| compound | system | theory | remark | result |
|---|---|---|---|---|
| T-phase (P42/nmc) HfO2 (001) film with 6 layers of metal ions and vacuum on both sides | hkl in the 3.6 × 3.6 × 5.2 Å cell setting, 1 HCl/25 Å² adsorbed on each face | r2SCAN+rVV10 | not checked against measurements; the film left that phase as it relaxed, and what it became depends on the search; sensitive to the arrangement of H | average net cation charge from Bader analysis in cation layer 1, counted from the termination with the higher vacuum level 2.60 e; average net cation charge from Bader analysis in cation layer 2, counted from the termination with the higher vacuum level 2.64 e; average net cation charge from Bader analysis in cation layer 3, counted from the termination with the higher vacuum level 2.64 e; average net cation charge from Bader analysis in cation layer 4, counted from the termination with the higher vacuum level 2.65 e; average net cation charge from Bader analysis in cation layer 5, counted from the termination with the higher vacuum level 2.64 e; average net cation charge from Bader analysis in cation layer 6, counted from the termination with the higher vacuum level 2.60 e |
| a free-standing (-111) film of 2 cation layers cut from monoclinic (P21/c) ZrO2 | with 4 H2O taken up on each face per 44 Å² cell | r2SCAN+rVV10 | not checked against measurements | layer-averaged cation Bader charge (cation layer 1 from the surface, mean of top and bottom) 2.68 e |
| a free-standing (001) film of 6 cation layers cut from tetragonal (P42/nmc) Hf0.5Zr0.5O2 | indexed on a 3.6 × 3.6 × 5.2 Å cell, Hf and Zr in alternate planes, with 2 × (O replaced by 2 F) on each face per 26 Å² cell | r2SCAN+rVV10 | not checked against measurements; the film left that phase as it relaxed, and what it became depends on the search | layer-averaged cation Bader charge (cation layer 1 from the surface, mean of top and bottom) 2.79 e; layer-averaged cation Bader charge (cation layer 2 from the surface, mean of top and bottom) 2.68 e; layer-averaged cation Bader charge (cation layer 3 from the surface, mean of top and bottom) 2.68 e |